DFT results

Crystal	Symmetry	Theory	Formation enthalpy [eV/atom]
AlY3N	#221	r2SCAN	-1.1